Simulation summary

Crystal	Space group	Case	Method	Formation energy [eV per atom]
WMoTe4	Cm, no. 8	atomically thin sheet, 1L	PBE+D3(BJ)	-0.05